Computed values

Within PBEsol, the band of the O-H stretch of OH bonded to Si (2 modes per cell) at the reacting site before the step O-H* + Si(nPr)(OMe)3 → O-Si(nPr)(OMe)2* + MeOH on amorphous SiO$_{2}$ with a surface OH density of 4.1 nm⁻² (1.5 nm² supercell) (remark: one small patch, and a learned potential made the glass) is found to have a d$_{avg}$ of the bonds involved in the stretching mode of 0.970 angstrom.
Within PBEsol, the band of the N-H stretch of weakly hydrogen-bonded NH bonded to two Si (one mode per cell) at the reacting site after the step N-H* + SiMe3(NMe2) → N-SiMe3* + HNMe2 on Si(100)-(2×1), with one NH2 and one H on each dimer, and every NH2 on the same side of the row (1.2 nm² cell) (remark: the product may have lower forms) is found to have a d$_{avg}$ of the bonds involved in the stretching mode of 1.038 angstrom.